Simulation summary

compound	space group	system	functional	remark	result
4H-silicon carbide	P63mc, no. 186	nearest-neighbor H_i–P_Si pair, at the h site of Si, total magnetic moment 1 μ_B for q = +1 and 0 μ_B for q = 0, metastable configuration for q = 0	DD-r2SCAN	one charge is never the lowest (negative U); from an extrapolated curve; such barriers missed their lab check, and real ones can be far lower	classical activation energy for electron capture at charge +1, from the CC diagram 1.42 eV
gaseous TiCl2I⁺	-	singlet, cation of: dichloroiodotitanium	ωB97X-D3(BJ)	-	centre-to-ligand Ti–Cl distance 2.101 Å; Ti–I separation 2.422 Å; Cl–Ti–Cl valence angle 113 °; ∠Cl–Ti–I 112 °
silicon	Fd-3m, no. 227	N on an interstitial site at the Shockley partial with a 90° angle between Burgers vector and dislocation line, Burgers vector 1/6⟨112⟩, line along ⟨110⟩, glide plane (111), core structure: glide set, with the double-period reconstruction, one defect per 15.4 Å of line	DFT-r2SCAN	this method missed its lab check	Eb to the dislocation (Eb > 0 attractive), EF − E_VBM = 0.07 eV 1.71 eV; Eb to the dislocation (Eb > 0 attractive), EF − E_VBM = 0.59 eV 1.70 eV
K2Au3	Immm	r2SCAN structure, axes a < b < c	PBEsol + Boltzmann transport with a constant mean free path	not checked against measurements	orbital magnetoresistance with the field perpendicular to the current (three-axis average, field × mean free path = 100 T nm) 1.1 %; orbital magnetoresistance with the field perpendicular to the current (three-axis average, field × mean free path = 1000 T nm) 29 %; longitudinal orbital magnetoresistance Δρ/ρ at Bℓ = 100 T nm, averaged over three axes 0.40 %; longitudinal orbital magnetoresistance Δρ/ρ at Bℓ = 1000 T nm, averaged over three axes 8.9 %
bare TiN(100)	-	reaction [C5H7O2]* + Ru(C6H6)(chd) → [C5H7O2]Ru(C6H6)* + chd (Ru(C6H6)(chd) = (benzene)(1,3-cyclohexadiene)ruthenium) at a full inhibitor layer of acetylacetone (enol) (bound by Hacac → C5H7O2* + ½ H2; 3.4 per nm²), less one molecule per cell,, 1.78 nm² cell	rev-vdW-DF2//r2SCAN+rVV10	not checked against measurements; a higher saddle may lie on the way; from a constrained structure, not a true saddle; its electronic state is in doubt	reaction barrier from the adsorbed state 3.22 eV
aqueous reaction of [AsO2(HO2)2]⁻ with H2O to give [AsO2(HO2)2(OH)]²⁻ and H⁺	-	ligand, in any protonation state: peroxide	LC-ωPBE-D3(BJ)/SMD//B3LYP-D4 with no outer waters and a literature proton hydration energy	the same calculation in ωB97M-V/SMD missed its lab check; the method's mean absolute error on like measurements is 4.1 log units	acidity constant pK_a at 25 °C 14.4
gaseous Ge(OAc)2	-	name: bis(acetato)germanium	ωB97X-D3(BJ)	-	ZPVE 2.815 eV
amorphous GaZnO_x (Ga/Zn = 1/2)	-	Zn atom (bonded to 4 O at 1.88 to 2.24 Å), defect-free quenched configuration #1	HSE06 on r2SCAN geometries	such values missed their lab check; a learned potential made the glass	C_Q (e²qQ/h) of ⁶⁷Zn 31.8 MHz
monoclinic (P21/c) Hf0.5Zr0.5O2 with Ti on 18.8% of the cation sites	-	stress-free, one quasi-random Hf13Zr13Ti6O64 cell	DFT-PBEsol	not checked against measurements	energy relative to the polar orthorhombic Pca2_1 phase -70.1 meV per formula unit
vacuum-separated HfO2 (112) slab containing 16 cation planes and constructed from the tetragonal structure (space group P42/nmc)	-	3.6 x 3.6 x 5.2 Å reference cell for hkl, uncovered surfaces, symmetry kept fixed	r2SCAN+rVV10	not checked against measurements; keeps its phase only while its symmetry is held	ECN of cation layer 1 from each surface, averaged over the two sides 5.2; ECN of cation layer 2 from each surface, averaged over the two sides 6.4; ECN of cation layer 3 from each surface, averaged over the two sides 6.5; ECN of cation layer 4 from each surface, averaged over the two sides 7.0; ECN of cation layer 5 from each surface, averaged over the two sides 6.9; ECN of cation layer 6 from each surface, averaged over the two sides 6.6
rearranged hydroxyl-terminated (OH) hexagonal La2O3(0001) slab after HCl adsorption at 6.7 molecules nm⁻²	-	surface unit cell of 1.20 nm²	r2SCAN+rVV10	a rebuilt layer, which a real surface needn't reach	mean Bader charge on the unmodified surface, lifted La bonded to 2 added Cl 2.13 e; final mean Bader charge on lifted surface La with 2 bonds to added Cl 2.21 e; average pre-modification La–O bond distance over the unbroken backbonds of lifted surface La coordinated to 2 added Cl 2.470 Å; mean d(La–O) of intact back bonds after modification (lifted surface La bearing 2 added Cl) 2.495 Å
low-cristobalite SiO2(101) carrying 4.9 single (Q³) SiOH groups per 100 Å²	-	reaction O-SiHCl2* + H → O-SiHCl* + HCl (ligand's removal by a hydrogen atom; following O-H* + SiHCl3 → O-SiHCl2* + HCl; the grafted Si is bonded to one O of the surface), 1.63 nm² surface cell	HSE06-D3(BJ)//r2SCAN+rVV10 with a CCSD(T) cluster correction	not checked against measurements	net energy change from isolated reactants to isolated products 0.40 eV; pre-desorption reaction energy E_rxn (vs. separated reactants) 0.05 eV; desorption energy of the gas-phase product 0.36 eV
SiH3SiH2SiH2* dissociation to SiH3SiH2* and SiH2* on the silicon-terminated hexagonal MoSi2(10-11) surface	-	-	r2SCAN+rVV10//rev-vdW-DF2	the same calculation in rev-vdW-DF2 missed its lab check; a bond is so stretched that an adsorbate may be little more than its pieces; the saddle has no imaginary mode on a rigid slab; a lower path, on which other bonds change too, may exist; the barrier may be far too high, as the path may not begin at the reactant's lowest pose	activation barrier relative to the adsorbed reactant 0.64 eV
nitrogen substituting for oxygen in amorphous indium zinc oxide with In:Zn = 1:5	-	O site with original O–Zn bond lengths of 1.94, 1.96, 1.96 and 2.03 Å, EF at the CBM, referenced to ½N2 and ½O2	DFT-r2SCAN	a learned potential made the glass; not checked against measurements, and a related check on crystals missed; a single hole may be bound too weakly; one site in one model	formation energy in charge state 0 4.62 eV
amorphous InGaZnO4 (cooled at 270 K/ps)	-	hydroxyl's O at interstitial H (charge -1; with two electrons trapped on metals)	DFT-r2SCAN	such values missed their lab check; a learned potential made the glass; some sites may ionize in a larger cell; some sites aren't minima in HSE06; most sites include a lasting rearrangement of the glass; most sites are probably less stable than at charge +1	¹⁷O NMR quadrupolar coupling magnitude abs(C_Q), averaged over 32 sites 5.58 MHz; smallest magnitude of C_Q = e²qQ/h for ¹⁷O among 32 sites 3.46 MHz; 32-site maximum of the magnitude of C_Q = eQV_zz/h for O-17 7.29 MHz; SD (1σ) of abs(C_Q) for ¹⁷O over 32 sites 1.11 MHz; site-averaged magnitude of C_Q for ¹⁷O coordinated to 2 Ga and 1 Zn (3 sites) 5.14 MHz; size of the quadrupole coupling C_Q of ¹⁷O (mean over the 4 sites where it's bonded to 2 In) 5.89 MHz
Hf0.5Zr0.5O2 in the monoclinic P21/c phase, La substituting on 12.5% of cation sites and F on 6.25% of anion sites	-	cell and ions relaxed to zero stress, single Hf14Zr14La4O60F4 SQS cell	DFT-r2SCAN	not checked against measurements	shortest cell edge in the pseudocubic setting 5.242 Å; bpc (apc ≤ bpc ≤ cpc) 5.245 Å; longest pseudocubic lattice parameter 5.404 Å
CH3CH2CH2* → CH3CHCH2* + H* on Ir(211)	-	-	r2SCAN+rVV10//rev-vdW-DF2	not checked against measurements	reaction energy with each species adsorbed separately -0.80 eV
H atom transfer from adsorbed CH3C(C)CH2 to the Al-terminated RuAl(100) surface, leaving CH3C(C)CH*	-	-	r2SCAN+rVV10//rev-vdW-DF2	not checked against measurements	reaction energy with each species adsorbed separately 0.61 eV
reaction Ru(cod)(CO)3* → Ru(cod)(CO)2* + CO* on Ru(0001)	-	cod: 1,5-cyclooctadiene	RPBE//rev-vdW-DF2	a ligand is bound by another atom than usual; the saddle is mainly another motion than the bond's breaking; the top lies below the separated reactants or products	activation barrier relative to the adsorbed reactant -0.11 eV
gas-phase dissociative electron attachment e⁻ + HNEtMe → NHEt + CH3⁻	-	parent molecule: ethylmethylamine	ωB97M-V//ωB97X-D3(BJ)	not checked against measurements	thermochemical threshold at 0 K 3.37 eV
gaseous InMe2(CH2tBu)	-	name: dimethyl(neopentyl)indium	ωB97M-V without VV10//ωB97X-D3(BJ)	not checked against measurements	electronic contribution to the mean static polarizability 18.9 Å³
amorphous indium gallium zinc oxide (In:Ga:Zn = 1:1:4 in atomic ratio) with interstitial oxygen	-	at a site where it rests at charge 0 as a peroxide ion, with O bonded to Zn at 1.94 Å, Zn at 1.94 Å, In at 2.54 Å, and O bonded to In at 2.12 Å, Zn at 2.21 Å	HISS	a learned potential made the glass; not checked against measurements, and a related check on crystals missed; a single hole may be bound too weakly; one site in one model; a lower form of another sort isn't counted	effective correlation energy U -0.84 eV
β-silicon nitride	-	nearest-neighbor P_Si–C_Si pair, charge -3, C1 symmetry, local vibrational mode: the highest of 5 found about its light atoms, mainly a stretch of N-P	DFT-r2SCAN	the defect has a further local mode, which wasn't calculated; further local modes may be missing	wave number within the harmonic approximation 1405 cm-1; harmonic frequency ω with nitrogen-15 substituted for one nitrogen-14 atom at a distance of 1.53 Å from the defect's phosphorus 1367 cm-1
Y-substituted wurtzite GaN (8.33% cation-site substitution)	-	(0001) film, biaxial strain ε = +2%, one quasi-random cation arrangement in a Ga44Y4N48 cell	HSE06 on r2SCAN+rVV10 geometries	this method missed its lab check	computed band gap Eg (counting any defect levels) 2.91 eV
ZnO	P63mc	inclusion of four cubically stacked layers on (0001), both faces together, repeated every 52 Å	DFT-r2SCAN	not checked against measurements	computed bandgap narrowing 0.127 eV; valence band maximum relative to that of the perfect crystal 0.072 eV; ΔEc relative to the perfect crystal (positive = higher in energy) -0.055 eV
Ca-Pd compound CaPd5	P6/mmm, no. 191	DFT-r2SCAN optimised crystal structure	r2SCAN + Boltzmann transport with a constant mean free path	not checked against measurements	orbital magnetoresistance with the field perpendicular to the current (three-axis average, field × mean free path = 100 T nm) 2.1 %; orbital magnetoresistance with the field perpendicular to the current (three-axis average, field × mean free path = 1000 T nm) 45 %; longitudinal orbital magnetoresistance Δρ/ρ at Bℓ = 100 T nm, averaged over three axes 1.0 %; longitudinal orbital magnetoresistance Δρ/ρ at Bℓ = 1000 T nm, averaged over three axes 18 %
amorphous InGaO_x (In/Ga = 3/1)	-	In atom (bonded to 5 O at 2.04 to 2.13 Å), defect-free quenched configuration #1	HSE06 on r2SCAN geometries	such values missed their lab check, which had only other elements; a learned potential made the glass	¹¹⁵In quadrupolar coupling constant C_Q 279 MHz
a-In–Ga–Zn–O with cation ratio In:Ga:Zn = 1:3:6	-	H atom (neighbours Ga at 1.60 Å (which has 3 O), Zn at 1.78 Å (3 O); nearest O at 2.52 and 2.63 Å) at an O vacancy holding two H (charge +2; as one H on metal and a hydroxyl; the missing O was bonded to 1 Ga and 3 Zn; nearest metals Ga at 1.7 Å, Zn at 2.0 Å, Zn at 2.1 Å, Zn at 2.4 Å and Ga at 3.3 Å)	DFT-r2SCAN	such values missed their lab check, which had only other elements; a learned potential made the glass; includes a lasting rearrangement of the glass	²H C_Q 0.079 MHz; EFG tensor asymmetry 0.27
Pt-Pb compound PtPb4	P4/nbm, no. 125	DFT-r2SCAN optimised crystal structure	LAK + Boltzmann transport with a constant mean free path	the same calculation in r2SCAN missed its lab check; the mean Hall coefficient's sign depends on the scattering that is assumed	apparent carrier conc. n_Hall at 295 K (from magnitude of avg. RH) 1.97 ×10²² cm⁻³; μ_Hall/ℓ (T = 295 K, MFP ℓ in nm) 1.89 cm²/Vs
Sc2Ru12P7	P-6	-	DFT-r2SCAN	-	a-axis lattice constant 9.291 Å; c-axis lattice parameter 3.888 Å
isolated F⁰–Lu⁰ atom pair	-	lowest state found, head-on (180° c.m. scattering), c.m. energies	scalar-relativistic r2SCAN	not checked against measurements	classical turning point at 1 eV 1.393 Å; classical turning point at 3 eV 1.356 Å; classical turning point at 10 eV 1.260 Å; classical turning point at 30 eV 1.103 Å; classical turning point at 100 eV 0.882 Å; classical turning point at 300 eV 0.687 Å
isolated Ru⁰–Pb⁰ atom pair	-	for the lowest-energy unrestricted determinant found	scalar-relativistic CCSD(T)	unlike r2SCAN's	net number of unpaired electrons at 1 Å 0.00; net number of unpaired electrons at 1.1 Å 0.00; net number of unpaired electrons at 1.2 Å 0.00